DFT results

We ran HSE06 on Cd2HgSeTe2 [P1] and found that its a-axis lattice constant is 15.06 angstrom, its unit cell dimension b is 4.550 angstrom, its c lattice constant is 6.415 angstrom, its theoretical density is 6.340 g/cm^3, its nearest-neighbor distance averaged over all atoms is 2.727 angstrom and its mean separation ⟨d⟩ between cadmium and its 4 closest neighbors is 2.779 angstrom.
We ran r2SCAN on Zr2TaRh [Cmmm] and found that its a-axis lattice constant is 4.660 angstrom, its unit cell dimension b is 4.661 angstrom, its c lattice constant is 6.972 angstrom, its theoretical density is 10.23 g/cm^3, its nearest-neighbor distance averaged over all atoms is 2.879 angstrom and its mean separation ⟨d⟩ between rhodium and its 8 closest neighbors is 2.848 angstrom.